Computed values

| formula | system | theory | remark | defect density required to reduce the lattice thermal conductivity by 10% at 300 K [cm^-3] | defect density required to reduce the lattice thermal conductivity by 50% at 300 K [cm^-3] |
|---|---|---|---|---|---|
| 4H-silicon carbide | Se at the C position (SeC), 4H phase, defect on the C h site, charge state +2, without free-carrier scattering, orientationally averaged | PBEsol (partly with r2SCAN force constants) + T-matrix and Boltzmann transport | the same calculation in r2SCAN missed its lab check on dopants that give free carriers; the defect's scattering is probably a little low | 1.8e+18 | 4.8e+19 |